r2SCAN on HSE06 geometries run on C-type yttria, Ca-vacancy pair (Ca_Y–V_O), charge 0, spin 1/2, on the Y site with 6 O at a mean 2.28 Å, about C1 symmetry, nucleus: Ca with 5 O at 2.27 to 2.36 Å, part of the defect, 4.22 Å from the atom with the most spin finished: C_Q(⁴³Ca) = -4.71 MHz, Voronoi atomic spin population ρ = 0.138 electrons
r2SCAN on HSE06 geometries run on wurtzite GaN (P63mc), Ca on Ga's site next to Sn on Ga's site, charge +1, spin 1/2, about C1 symmetry, nucleus: Ca with 5 N at 2.19 to 2.96 Å, part of the defect, 2.24 Å from the atom with the most spin finished: C_Q(⁴³Ca) = -2.21 MHz, Voronoi atomic spin population ρ = 0.038 electrons